Computed values

crystal  space group  system  method  remark  result
trigonal RbLi₂ScSb₂  P3̄m1, #164  -  DFT-PBEsol  -  cell volume per atom 26.3 Å³/atom
orthorhombic WV₃N₄  Pmm2, #25  lattice fixed to that of WMo₃N₄  DFT-PBEsol  -  intrinsic resistivity at 300 K 21.6 μΩ cm
orthorhombic PdNiAuIn  Pmmm, #47  -2% equibiaxial strain in (001)  AM05  doubtful  average Fermi velocity 4.216 10⁵ m/s
orthorhombic Mo₂Sn₃Sb  Fmm2, #42  -  DFT-r2SCAN  -  mass per unit volume 8.941 g/cm^3; average distance from each atom to its closest neighbor 2.842 Å; unit-cell parameter a 5.494 Å; b-axis lattice constant 9.438 Å; c-axis length 9.595 Å; mean Sb-site bond distance (CN = 15) 3.286 Å
monoclinic ordered Sc₀.₅Al₀.₅N  Cm, #8  lattice fixed to that of ScGaN₂  DFT-r2SCAN  without LO-TO splitting  highest-frequency Γ mode without LO–TO splitting 710 cm^-1
YPt2Cu  P4/mmm  -  HISS  -  D(E) averaged from about 0.2 eV below to about 0.2 eV above EF 0.130 states/eV per atom
trigonal InAl₂N₃  P3̄m1, #164  uniaxially strained by +1.6% along [112̄0], zero transverse strain  DFT-HSE06  -  calculated energy gap 3.64 eV
trigonal CsKHgF₆  P3m1, #156  -  DFT-PBEsol  -  calculated energy gap 0.00 eV